1. the reactant complex of the gas-phase abstraction RhCl(CO)2 + CH3 → Rh(CO)2 + CH3Cl, doublet: PW6B95-D3(BJ)//ωB97X-D3(BJ) (remark: not checked against measurements) relative enthalpy ΔH at 298 K (isolated reactants taken as zero) -110.0 kJ/mol
2. reactant complex of the gas-phase protolysis Ir(EtCp)(chd) + HCl → Ir(chd)Cl + EtCpH, singlet; EtCpH: 1-ethylcyclopentadiene, chd: 1,3-cyclohexadiene: r²SCAN-D4//ωB97X-D3(BJ) (remark: not checked against measurements) relative enthalpy ΔH at 298 K (isolated reactants taken as zero) -28.8 kJ/mol
3. an intermediate of the gas-phase ligand exchange InCl3 + AlI3 → InCl2I + AlClI2, singlet, with both the old and the new bonds: ωB97M-V//ωB97X-D3(BJ) (remark: not checked against measurements) relative enthalpy ΔH at 298 K (isolated reactants taken as zero) -129.3 kJ/mol
4. the product complex of the gas-phase reaction HfCp2Cl2 + HOSiH2OSiH2OH → Hf(OSiH2OSiH2OH)CpCl2 + CpH, singlet; second reactant: a molecular model of a pair of neighbouring silanols; surface modeled: silica: r²SCAN-D4//ωB97X-D3(BJ) (remark: not checked against measurements) relative enthalpy ΔH at 298 K (isolated reactants taken as zero) -71.1 kJ/mol
5. the reactant complex of the gas-phase reaction Si(OCH3)3(CH2CH2CH3) + HOSiH2OSiH2OH → Si(OCH3)2(CH2CH2CH3)(OSiH2OSiH2OH) + CH3OH, singlet; path: proton relay through the neighboring OH; second reactant: a molecular model of a pair of neighbouring silanols; surface modeled: silica: PBE0-D3(BJ)//ωB97X-D3(BJ) (remark: not checked against measurements) relative enthalpy ΔH at 298 K (isolated reactants taken as zero) -61.3 kJ/mol
6. the reactant complex of the gas-phase ligand exchange PtCl2(CO)2 + Al(CH3)3 → Pt(CH3)Cl(CO)2 + Al(CH3)2Cl, singlet: PBE0-D3(BJ)//ωB97X-D3(BJ) (remark: not checked against measurements) relative enthalpy ΔH at 298 K (isolated reactants taken as zero) -44.4 kJ/mol
7. the reactant complex of the gas-phase oxidative addition RhCp + SiH2Cl2 → RhH(SiHCl2)Cp, triplet: PW6B95-D3(BJ)//ωB97X-D3(BJ) (remark: not checked against measurements) relative enthalpy ΔH at 298 K (isolated reactants taken as zero) -71.0 kJ/mol
8. product complex of the gas-phase protolysis RuCp2 + N2H4 → Ru(NH2NH)Cp + CpH, singlet: PW6B95-D3(BJ)//ωB97X-D3(BJ) (remark: not checked against measurements) relative enthalpy ΔH at 298 K (isolated reactants taken as zero) 133.4 kJ/mol
9. intermediate in the formation of Rh(NH2NH)(CO)2 and HCl from RhCl(CO)2 and N2H4 by vapor-phase protonolysis, singlet, whose only reacting bonds are the old H-N and the new Rh-N: ωB97M-V//ωB97X-D3(BJ) (remark: not checked against measurements) relative enthalpy ΔH at 298 K (isolated reactants taken as zero) -61.7 kJ/mol
10. post-reaction complex in the gas-phase reaction of NH3 with SiF(OSiH3)3 to give HF and Si(NH2)(OSiH3)3, singlet; second reactant: a molecular model of a fluoride; surface modeled: silica: r²SCAN-D4//ωB97X-D3(BJ) (remark: not checked against measurements) relative enthalpy ΔH at 298 K (isolated reactants taken as zero) 38.2 kJ/mol
11. TiHF3···AlH2F product complex formed by gas-phase ligand exchange between TiF4 and AlH3, singlet: PBE0-D3(BJ)//ωB97X-D3(BJ) (remark: not checked against measurements) relative enthalpy ΔH at 298 K (isolated reactants taken as zero) -95.9 kJ/mol
12. intermediate complex in the ligand exchange MoOCl4 + BH3 → MoH(O)Cl3 + BH2Cl in the gas phase, singlet, with both the old and the new bonds: PBE0-D3(BJ)//ωB97X-D3(BJ) (remark: not checked against measurements) relative enthalpy ΔH at 298 K (isolated reactants taken as zero) -79.0 kJ/mol
13. reactant complex for gas-phase oxidative addition of HCl to RuCl2(CO)2 to give RuHCl3(CO)2, singlet: ωB97M-V//ωB97X-D3(BJ) (remark: not checked against measurements) relative enthalpy ΔH at 298 K (isolated reactants taken as zero) -66.1 kJ/mol
14. reactant complex (RC) for MoCl4 + HN(CH3)2 → Mo(N(CH3)2)Cl3 + HCl (protolysis, gas phase), triplet: PW6B95-D3(BJ)//ωB97X-D3(BJ) (remark: not checked against measurements) relative enthalpy ΔH at 298 K (isolated reactants taken as zero) -114.4 kJ/mol
15. RhCl3···SiH3 pre-reaction complex for gas-phase abstraction leading to RhCl2 + SiH3Cl, doublet: PW6B95-D3(BJ)//ωB97X-D3(BJ) (remark: not checked against measurements; a ground state's spin is unsure) relative enthalpy ΔH at 298 K (isolated reactants taken as zero) -271.2 kJ/mol
16. intermediate of the gas-phase ligand exchange Al(CH3CH(CH3)O)(CH3)2 + BH3 → AlH(CH3)2 + BH2OCH(CH3)2, singlet, with both the old and the new bonds: ωB97M-V//ωB97X-D3(BJ) (remark: not checked against measurements) relative enthalpy ΔH at 298 K (isolated reactants taken as zero) -152.2 kJ/mol
17. MoH(O)F3···Al(CH3)2F product complex formed by gas-phase ligand exchange between MoOF4 and AlH(CH3)2, singlet: ωB97M-V//ωB97X-D3(BJ) (remark: not checked against measurements) relative enthalpy ΔH at 298 K (isolated reactants taken as zero) -208.7 kJ/mol
18. intermediate complex in the ligand exchange TaF5 + TiCl4 → TaClF4 + TiCl3F in the gas phase, singlet, with both the old and the new bonds: PW6B95-D3(BJ)//ωB97X-D3(BJ) (remark: not checked against measurements) relative enthalpy ΔH at 298 K (isolated reactants taken as zero) -56.2 kJ/mol
19. pre-reactive complex for gas-phase ligand exchange between AlF3 and AlH(CH3)2 to form AlHF2 and Al(CH3)2F, singlet: PBE0-D3(BJ)//ωB97X-D3(BJ) (remark: not checked against measurements) relative enthalpy ΔH at 298 K (isolated reactants taken as zero) -160.2 kJ/mol
20. reactant complex of the gas-phase oxidative addition CoCp(CO) + H2O → CoHCp(OH)(CO), triplet: r²SCAN-D4//ωB97X-D3(BJ) (remark: not checked against measurements) relative enthalpy ΔH at 298 K (isolated reactants taken as zero) -31.0 kJ/mol
21. the product complex of the gas-phase reaction SiCl3(CH2CH2CH3) + Si(NH2)3 → SiCl2(CH2CH2CH3) + SiCl(NH2)3, doublet; second reactant: a molecular model of a K centre, which is a threefold Si with an unpaired electron; surface modeled: silicon nitride: PW6B95-D3(BJ)//ωB97X-D3(BJ) (remark: not checked against measurements) relative enthalpy ΔH at 298 K (isolated reactants taken as zero) -57.8 kJ/mol
22. reactant complex of the gas-phase reaction Al(CH3CH(CH3)O)(CH3)2 + Si(NH2)4 → Al(CH3CH(CH3)O)(CH3)(NH2) + Si(CH3)(NH2)3, singlet; second reactant: a molecular model of an amino group; surface modeled: silicon nitride: ωB97M-V//ωB97X-D3(BJ) (remark: not checked against measurements) relative enthalpy ΔH at 298 K (isolated reactants taken as zero) -116.6 kJ/mol
23. Al(CH3)2Cl···OH pre-reaction complex for gas-phase abstraction leading to Al(CH2)(CH3)Cl + H2O, doublet: ωB97M-V//ωB97X-D3(BJ) (remark: not checked against measurements) relative enthalpy ΔH at 298 K (isolated reactants taken as zero) -216.7 kJ/mol
24. pre-reactive complex for gas-phase ligand exchange between ScCl3 and SiH(CH3)3 to form ScHCl2 and SiCl(CH3)3, singlet: r²SCAN-D4//ωB97X-D3(BJ) (remark: not checked against measurements) relative enthalpy ΔH at 298 K (isolated reactants taken as zero) -74.2 kJ/mol
25. product complex of the gas-phase reaction Al(CH3CH(CH3)O)(CH3)2 + SiF(OSiH3)3 → Al(CH3)2F + Si(OSiH3)3(OCH(CH3)2), singlet; second reactant: a molecular model of a fluoride; surface modeled: silica: PBE0-D3(BJ)//ωB97X-D3(BJ) (remark: not checked against measurements) relative enthalpy ΔH at 298 K (isolated reactants taken as zero) -125.9 kJ/mol
26. an intermediate of the gas-phase ligand exchange RhCl(CO)2 + AlH3 → RhH(CO)2 + AlH2Cl, singlet, with both the old and the new bonds: PW6B95-D3(BJ)//ωB97X-D3(BJ) (remark: not checked against measurements) relative enthalpy ΔH at 298 K (isolated reactants taken as zero) -240.7 kJ/mol
27. reactant complex (RC) for MoCl4 + (CH3)2NNH2 → Mo(CH3N(CH3)NH)Cl3 + HCl (protolysis, gas phase), triplet: PW6B95-D3(BJ)//ωB97X-D3(BJ) (remark: not checked against measurements) relative enthalpy ΔH at 298 K (isolated reactants taken as zero) -110.2 kJ/mol
28. product complex of the gas-phase ligand exchange MoH2Cp2 + BCl3 → MoHCp2Cl + BHCl2, singlet: ωB97M-V//ωB97X-D3(BJ) (remark: not checked against measurements) relative enthalpy ΔH at 298 K (isolated reactants taken as zero) -49.1 kJ/mol
29. post-reaction complex in the gas-phase reaction of C6H5NH2 with Si(OCH3)(OSiH3)3 to give Si(OH)(OSiH3)3 and C6H5NHCH3, singlet; second reactant: a molecular model of a methoxy group; surface modeled: silica: PBE0-D3(BJ)//ωB97X-D3(BJ) (remark: not checked against measurements) relative enthalpy ΔH at 298 K (isolated reactants taken as zero) -73.1 kJ/mol
30. pre-reactive complex for the protonolysis reaction MoCl5 + H2O2 → Mo(OOH)Cl4 + HCl in the gas phase, doublet: PBE0-D3(BJ)//ωB97X-D3(BJ) (remark: not checked against measurements) relative enthalpy ΔH at 298 K (isolated reactants taken as zero) -51.2 kJ/mol
31. product complex of the gas-phase ligand exchange Co(CH2CHCH2)(CO)3 + SiH3N(CH3)2 → Co(N(CH3)2)(CO)3 + SiH3CH2CHCH2, singlet: PBE0-D3(BJ)//ωB97X-D3(BJ) (remark: not checked against measurements) relative enthalpy ΔH at 298 K (isolated reactants taken as zero) 102.1 kJ/mol
32. reactant complex of the gas-phase oxidative addition Ru(cymene) + SiH2Cl2 → RuH(SiHCl2)(cymene), triplet; cymene: p-cymene: PBE0-D3(BJ)//ωB97X-D3(BJ) (ωB97X-V for some structures) (remark: not checked against measurements) relative enthalpy ΔH at 298 K (isolated reactants taken as zero) -20.8 kJ/mol